Computed values

pristine rutile TiO2(110) after adsorption of 5.2 HBr/nm², 1.15 nm² cell; r2SCAN+rVV10 (remark: a rebuilt layer, which a real surface needn't reach; from a provisional projection; sensitive to the slab's thickness); ⟨ICOHP⟩ of H–O bonds, added H bound to 1 O -8.63 eV; mean hydrogen–oxygen bond order (ICOBI) for added hydrogen bound to 1 O 0.68
amorphous In-Ga-O with In:Ga = 1:2, In atom (bonded to 5 O; to 6 O without the defect; 3.47 Å from the defect) at interstitial H (charge -1; as a hydroxyl; nearest metals Ga at 2.3 Å, Ga at 2.5 Å, Ga at 2.5 Å, Ga at 2.6 Å and In at 3.0 Å); HSE06 on r2SCAN geometries (remark: such values missed their lab check, which had only other elements; a learned potential made the glass; metals trap two of the electrons, and in HSE06 such forms are almost never as stable as charge +1; includes a lasting rearrangement of the glass); ¹¹⁵In NMR quadrupolar coupling parameter C_Q -127 MHz
clean Si0.75Ge0.25(001)-2×1 slab, band of the antisymmetric As-H stretch of AsH2 bonded to Si (one mode per cell) at the reacting site after the step AsH3(g) → AsH2* + H* (at the two atoms of one dimer (bare Si and bare Si)), 2.4 nm² cell; DFT (PBEsol) (remark: the product may have lower forms); average length of the bonds undergoing the stretching vibration 1.538 Å
interstitial oxygen near the interface between amorphous HfO2 and the underlying amorphous Al2O3, 1.8 Å into the amorphous HfO2 from interface 1, bonded to 2 Al + 1 O at charge +2, bonded to 4 Al at charge -2; r2SCAN meta-GGA (remark: one site in one model; a metastable level in HSE06; the glass itself may hold the carrier; not converged with the cell's size; its depth differs with its charge; the same calculation in HSE06 missed its lab check); Et − Ev (-1/-2), a-HfO2 0.65 eV
ferroelectric orthorhombic (Pca2_1) Hf0.5Zr0.5O2(111) sandwiched between short-circuited Pt(111) electrodes, 6 cation planes thick, ordered alloy, fcc Pt strained to fit the film, abrupt single-domain model, polarization counted from cubic fluorite, with Al in place of all the outermost cations and 1/2 O removed for each outermost cation at its top interface; PBEsol on r2SCAN+rVV10 geometries (remark: not checked against measurements; an electrode reconstructed; an energy is sensitive to the k-mesh); energy per unit area for upward polarization relative to downward 0.07 J/m2
Al(N(CH3)2)2(iPr-amd) adsorbed on Al/Cu-terminated θ-CuAl2(101), iPr-amd: N,N'-diisopropylacetamidinate; rev-vdW-DF2 (remark: this method missed its lab check); adsorption energy, with more negative values meaning stronger binding -1.98 eV; formation energy referenced to solid Al and gas-phase CH4, NH3 and H2 6.80 eV
α-cristobalite SiO2(101) surface with 4.9 single silanol groups per nm², band of the Si-O stretch of OH bonded to Si and Zr (one mode per cell) at the reacting site after the step O-SiMe3* + ZrCl4 → O-ZrCl3* + SiMe3Cl (earlier: SiMe3(NMe2) binds at O-H and loses NMe2 as HNMe2), 1.6 nm² cell; DFT (PBEsol) (remark: not checked against measurements; the product may have lower forms; less sure, as it couples to atoms that were held); infrared intensity I⊥ (per cell, field perpendicular to the surface plane) 21 km/mol
the reaction H2* → 2 H* on Mo(321) precovered with 3.6 N(CH3)2 per nm², 1.11 nm² cell; r2SCAN+rVV10//rev-vdW-DF2 (remark: not checked against measurements; an adsorbed state may be short-lived; it may split as it lands); energy change of the surface reaction, each species adsorbed on its own -1.52 eV
Al0.75Sc0.25N, layered hexagonal, buckling suppressed by constraint, Hf dopant on 6.25% and compensating V_cation on 2.08% of cation sites, clamped to the wurtzite phase's (0001) plane at +2% biaxial strain, one quasi-random Al32Sc12Hf3N48 cell; DFT (PBEsol) (remark: the same calculation in HSE06 missed its lab check); computed band gap (counting any defect levels) 1.57 eV
a free-standing (100) film of 6 cation layers cut from β (C2/m) Ga2O3, indexed on a 12.2 × 3.0 × 5.8 Å cell, 2×1 cell, bare, doped with 2 Zn for Ga and 1 O vacancy per 35 Å² cell, dopants in the outermost cation layer; r2SCAN on r2SCAN+rVV10 geometries (remark: the same calculation in r2SCAN+rVV10 missed its lab check); segregation energy from the film center, negative if favorable -0.426 eV per Zn
gallium(III) nitride (GaN), magnesium incorporated on the gallium sublattice adjacent to cadmium incorporated on the gallium sublattice, charge 0, spin 1, about Cs symmetry, nucleus: Ga with 4 N at 1.93 to 1.96 Å, 5.2 Å from the atom with the most spin; DD-PBE0 on HSE06 geometries (remark: the isotropic part lacks core polarization); isotropic hf interaction constant a of ⁶⁹Ga -37.8 MHz; b(⁶⁹Ga) (axial hf term, A∥ = a + 2b) 0.96 MHz
phosphosilicate glass with one P to eight Si (modelled as Si32P4O74), reaction P=O + H2 → P(H)-OH of one molecule with one P=O bond, at one 1.45 Å bond picked as typical, with the attacked P bonded to O at 1.45, O at 1.55, O at 1.58 and O at 1.58 Å, and the double bond's O to 1 P; transition-state theory on r2SCAN+rVV10 (remark: not checked against measurements; the glass is a bond-switching model; no tunnelling or back reaction); log10(A/s⁻¹) at 900 °C (ZPE term included in A) 10.5
diamond cubic Si [Fd-3m], interstitial Si, net spin 1 μB at charge +1 and 0 μB at charge 0, in a metastable form at charge 0; DD-r2SCAN (remark: one charge is never the lowest (negative U)); (0/1+) thermodynamic transition level above the valence band edge 0.69 eV; (0/1+) thermodynamic transition level below the conduction band edge 0.46 eV
beryllium telluride (BeTe) [F-43m], in tension along [110], other stresses relaxed; r2SCAN meta-GGA; small-strain Young's modulus 107 GPa
polar orthorhombic (Pca21) Hf0.5Zr0.5O2 with Sc on 6.25% of the cation sites and P on 6.25% of the cation sites, stress-free, one quasi-random Hf14Zr14Sc2P2O64 cell; DFT (PBEsol) (remark: not checked against measurements; uncertain, as one strain is very soft); Hill bulk modulus, BH 192 GPa; G_VRH 88 GPa
GaMe3 adsorbed on zinc-blende ZnS(110), with one H2S for each top Zn, a third of them split into SH and H, coverage 0.82 per nm², intact; ωB97M-V//r2SCAN+rVV10 (remark: not checked against measurements); Ead (negative values indicate attraction to the surface) -0.81 eV